DFT results

1. pristine (111) facet of Ir, ordered monolayer of the carboxylic acid C12H25NO2 (R-COOH → RCOO* + ½ H2, R = 11-aminoundecyl), surface density 3.93 molecules per nm², 1 in each cell: BEEF-vdW on rev-vdW-DF2 geometries (remark: not checked against measurements; a thicker slab probably binds a little more strongly) SAM formation energy per molecule vs the unfunctionalized surface and gas-phase precursor (negative if exothermic) -1.25 eV
2. pristine (111) facet of Al, ordered monolayer of the phosphonic acid C18H39O3P (R-PO(OH)2 → RPO3H* + ½ H2, R = octadecyl), surface density 3.63 molecules per nm², 1 in each cell: r2SCAN+rVV10 on rev-vdW-DF2 geometries (remark: not checked against measurements; a thicker slab binds a little more weakly) SAM formation energy per molecule vs the unfunctionalized surface and gas-phase precursor (negative if exothermic) -3.95 eV
3. clean AlN(10-10), ordered monolayer of the thiol C6H6S (R-SH → RS* + H*, R = phenyl, H* on a surface anion), surface density 3.24 molecules per nm², 1 in each cell: r2SCAN+rVV10 on rev-vdW-DF2 geometries (remark: not checked against measurements) SAM formation energy per molecule vs the unfunctionalized surface and gas-phase precursor (negative if exothermic) -3.54 eV
4. pristine α-Al2O3(1-102), ordered monolayer of the sulfonic acid C18H38O3S (R-SO3H → RSO3* + H*, R = octadecyl, H* on a surface anion), surface density 4.11 molecules per nm², 1 in each cell: rev-vdW-DF2 (remark: not checked against measurements) SAM formation energy per molecule vs the unfunctionalized surface and gas-phase precursor (negative if exothermic) -4.77 eV, reaction energy per unit area relative to the uncoated surface and gas-phase molecules (negative = favorable) -19.6 eV/nm²
5. bare β-Ga2O3(010), ordered monolayer of the phosphonic acid C6H7O3P (R-PO(OH)2 → RPO3H* + H*, R = phenyl, H* on a surface anion), 2.91 molecules per nm², 2 per cell: optB88-vdW on rev-vdW-DF2 geometries (remark: not checked against measurements; the uncoated surface has a lower, rebuilt form; protons moved, so the layer isn't quite the equation's product; includes a rearrangement of the surface) SAM formation energy per molecule vs the unfunctionalized surface and gas-phase precursor (negative if exothermic) -4.30 eV
6. (111) face of Si with one Si–H bond per top-layer atom, ordered monolayer of the alkene C8H7F9 (Si-H* + R-CH=CH2 → Si-CH2CH2R*, R = 1H,1H,2H,2H-perfluorohexyl), surface density 2.61 molecules per nm², 1 in each cell: r2SCAN+rVV10 on rev-vdW-DF2 geometries (remark: not checked against measurements) SAM formation energy per molecule vs the unfunctionalized surface and gas-phase precursor (negative if exothermic) -1.93 eV
7. pristine (110) facet of Ta, ordered monolayer of C6H6O (R-OH → RO* + ½ H2, R = phenyl), surface density 3.72 molecules per nm², 2 in each cell: r2SCAN+rVV10 on rev-vdW-DF2 geometries (remark: not checked against measurements; a ring has leant over, and binds through its carbons) SAM formation energy per molecule vs the unfunctionalized surface and gas-phase precursor (negative if exothermic) -3.22 eV
8. uncoated wurtzite-phase ZnO (10-10), ordered monolayer of the sulfonic acid C8H18O3S (R-SO3H → RSO3* + H*, R = octyl, H* on a surface anion), surface density 2.39 molecules per nm², 2 in each cell: r2SCAN+rVV10 on rev-vdW-DF2 geometries (remark: not checked against measurements) SAM formation energy per molecule vs the unfunctionalized surface and gas-phase precursor (negative if exothermic) -3.50 eV
9. hydroxylated monoclinic HfO2(001), with 7.6 bridging OH per nm², ordered monolayer of the aminosilane C14H16F17NSi (O-H* + R-SiMe2(NMe2) → O-SiMe2R* + HNMe2, R = 1H,1H,2H,2H-perfluorodecyl), 2.53 molecules per nm², 2 per cell: rev-vdW-DF2 (remark: not checked against measurements) SAM formation energy per molecule vs the unfunctionalized surface and gas-phase precursor (negative if exothermic) -1.33 eV, reaction energy per unit area relative to the uncoated surface and gas-phase molecules (negative = favorable) -3.4 eV/nm²
10. bare TiC(100), ordered monolayer of the phosphonic acid C12H27O3P (R-PO(OH)2 → RPO3H* + ½ H2, R = dodecyl), 4.29 molecules per nm², 2 per cell: rev-vdW-DF2 (remark: not checked against measurements) SAM formation energy per molecule vs the unfunctionalized surface and gas-phase precursor (negative if exothermic) -2.70 eV, reaction energy per unit area relative to the uncoated surface and gas-phase molecules (negative = favorable) -11.6 eV/nm², bare-surface work function Φ0 4.71 eV
11. pristine (0001) facet of Ru, ordered monolayer of the carboxylic acid C7HF5O2 (R-COOH → RCOO* + ½ H2, R = pentafluorophenyl), surface density 2.65 molecules per nm², 1 in each cell: optB88-vdW on rev-vdW-DF2 geometries (remark: not checked against measurements) SAM formation energy per molecule vs the unfunctionalized surface and gas-phase precursor (negative if exothermic) -1.87 eV
12. clean GaN(10-10), ordered monolayer of the carboxylic acid C12H22O2 (R-COOH → RCOO* + H*, R = undec-10-enyl, H* on a surface anion), surface density 2.43 molecules per nm², 2 in each cell: BEEF-vdW on rev-vdW-DF2 geometries (remark: not checked against measurements) SAM formation energy per molecule vs the unfunctionalized surface and gas-phase precursor (negative if exothermic) -3.86 eV